transition-state theory on r2SCAN+rVV10 run on methyl-terminated amorphous SiO2 with residual OH (2.8 Si-CH3 and 1.4 OH per nm²), a model of SiOCH, reaction O-H* + SiPh(OMe)3 → O-SiPh(OMe)2* + MeOH (SiPh(OMe)3 = trimethoxy(phenyl)silane), 1.45 nm² cell, gas at 10 Pa (remark: not checked against measurements; one patch of a glass that a learned potential made; the slab may have a lower form) finished: Arrhenius activation energy of desorption of the gaseous product (250 °C) = 0.33 eV, log10 of the prefactor of desorption of the gaseous product in s⁻¹ (250 °C) = 15.4, log10 of the rate constant of desorption of the gaseous product in s⁻¹ (250 °C) = 12.2
PBE0-D3(BJ) run on gaseous B(SMe)3 finished: dipole moment = 0.00 D, HOMO energy = -6.80 eV, calculated HOMO-LUMO gap = 6.47 eV, zero-point energy = 321.6 kJ/mol, standard entropy at 298 K = 417 J/(mol K), harmonic wavenumber of the strongest infrared band = 941 cm-1
HSE06-D3//r2SCAN+rVV10 run on SF4 on clean Si(100)-p(2×2) with buckled dimers, coverage 0.85 per nm², reacted: split into SF (on Si) and 3 × F (on Si), 3 S-F bonds opened (remark: the same calculation in r2SCAN+rVV10 missed its lab check; other products may be lower) finished: reactive adsorption energy from the gas (negative if exothermic) = -8.58 eV
PBEsol + non-self-consistent spin-orbit coupling on rescaled r2SCAN geometries run on Ir (Fm-3m), free-standing 0.68 nm thick (110) film, 5 atomic layers, with 9.5 N atoms/nm² adsorbed in an ordered layer on the top face, 300 K, current along [1-10] (remark: not checked against measurements; for the clean film: functionals differ widely on its moments) finished: ratio to the clean film's ballistic conductance (along the same crystal direction) = 0.915